Computed values

crystal	space group	system	theory	remark	electron work function [eV]
TiBi4	C2/c	(001) surface, 9.0 Å film	HSE06	-	4.15
CuInSn(110) slab	F-43m, no. 216	13.4 Å film	HSE06	-	4.26
Pd6Sn2Si	-	(10-10) film, about 12 Å thick (on the ordered crystal's own axes), with Ni for the outermost Pd	HSE06	-	4.57
platinum (Pt)	-	(111) thin film, about 9 Å thick, with Co for the outermost Pt	PBEsol+SOC	-	4.84
Sc₂AgGa₂(100) slab	P4/mbm, no. 127	10.1 Å film	HSE06	-	3.73
Y₆Al₂C(111) slab	Fm-3m, no. 225	22.1 Å film	N12	-	3.33
SrAg₄Ge₂(100) slab	Cmmm, no. 65	11.0 Å film	HSE06	-	3.89
TiRu₂Ge(110) slab	Fm-3m, no. 225	10.6 Å film	r2SCAN	-	4.34
orthorhombic NiGe	Pnma	(001) surface, 11.5 Å film	rev-vdW-DF2	-	4.66
ZrPd₄Zn₅(110) slab	P4/mmm, no. 123	8.7 Å film	HSE12s	-	4.36
TaV5C4	-	(100) film, about 12 Å thick (on the ordered crystal's own axes), with Nb for the outermost V	r2SCAN	-	4.14
TiGa(001) slab	I4₁/amd, no. 141	14.4 Å film	PBEsol	-	3.74
La₄RhIn(001) slab	C2/c, no. 15	5.6 Å film	PBEsol	-	2.66
Zr₂O(001) slab	P4₂/mnm, no. 136	8.1 Å film	r2SCAN	-	3.34
TaNb₂W₂Si₁₀(010) slab	Fmmm, no. 69	8.0 Å film	vdW-DF2	-	4.31
CaZrIr₂(110) slab	P4/mmm, no. 123	4.5 Å film	r2SCAN+SOC	-	3.48
LaIrZn	-	(11-20) thin film, about 11 Å thick, with Pt for the outermost Ir	r2SCAN	-	3.43
Ru₂Si	-	(010) thin film, about 8 Å thick	vdW-DF2	-	5.06
Zr₂CoGa(010) slab	P2₁/m, no. 11	3.7 Å film	r2SCAN	-	3.91
MgTeMoO₆	-	vanadium at the Mo position in a sheet, 1 in 4	PBEsol	doubtful	7.85
HfZr₂TiTe₈	P2/m, no. 10	two-dimensional structure, 1 layer	rev-vdW-DF2	doubtful	5.04
BaCuSi(11-20) slab	P-6m2, no. 187	6.2 Å film	PBEsol	-	2.85
Nb₃V₄Sn₂(11-20) slab	P-3m1, no. 164	4.5 Å film	HSE06	-	4.15
ScIrGa(001) slab	Pnma, no. 62	3.7 Å film	r2SCAN	-	3.93